{"compound": "Hg2SnSiAs4", "space_group": "I-4", "method": "DFT-PBEsol", "E_form [eV atom⁻¹]": 0.00}
{"compound": "monoclinic OsRb2O2F4", "space_group": "C2/m, monoclinic", "method": "DFT-PBEsol", "E_form [eV atom⁻¹]": -2.06}
{"compound": "rhombohedral Sr4N2HCl", "space_group": "R-3m, rhombohedral", "method": "optB86b-vdW", "remark": "doubtful: it includes the strain energy of another functional's geometry", "E_form [eV atom⁻¹]": -1.22}
{"compound": "orthorhombic AlYBa2O5", "space_group": "Imma, orthorhombic", "method": "DFT-PBEsol", "E_form [eV atom⁻¹]": -3.12}
{"compound": "rhombohedral Ga2ZnLa", "space_group": "R-3m, rhombohedral", "method": "AM05", "E_form [eV atom⁻¹]": -0.49}
{"compound": "tetragonal PtIrGe4", "space_group": "P4/mmm, tetragonal", "method": "DFT-r2SCAN", "E_form [eV atom⁻¹]": -0.27}
{"compound": "tetragonal SnCdAg2S4", "space_group": "I-42m, tetragonal", "method": "MS0", "E_form [eV atom⁻¹]": -0.35, "experiment": "SnCdAg2S4 (phase not stated): formation enthalpy -383.3 kJ/mol (298 K)"}
{"compound": "GdSiO", "space_group": "C2/m", "method": "DFT-r2SCAN", "E_form [eV atom⁻¹]": -2.29}
{"compound": "rhombohedral BaS2O6", "space_group": "R3, rhombohedral", "method": "rVV10", "E_form [eV atom⁻¹]": -1.80}
{"compound": "tetragonal Ba2OTe", "space_group": "P4/nmm, tetragonal", "method": "MS-B86bl", "E_form [eV atom⁻¹]": -2.24}
{"compound": "cubic IrMgNaH6", "space_group": "F-43m, cubic", "method": "DFT (LDA)", "remark": "doubtful: it includes the strain energy of another functional's geometry", "E_form [eV atom⁻¹]": -0.52}
{"compound": "cubic Au2HfMg", "space_group": "Fm-3m, cubic", "method": "DFT-r2SCAN", "E_form [eV atom⁻¹]": -0.60}